DFT results

CaSc5Pd6 [P4/mmm, tetragonal], neutral vacant Pd site, Pd-rich limit
functional: r2SCAN meta-GGA
formation enthalpy: 1.87 eV

full-Heusler Fe2MnSi, neutral vacant Fe site, Fe-rich limit
functional: r2SCAN meta-GGA
formation enthalpy: 0.80 eV

Li3Ni4SbO8 [C2/m, monoclinic], neutral vacant O site, O-rich limit
functional: r2SCAN+U
formation enthalpy: 3.91 eV

sulvanite-type copper tantalum telluride, neutral vacant Cu site, Cu-rich limit
functional: r2SCAN meta-GGA
formation enthalpy: 0.95 eV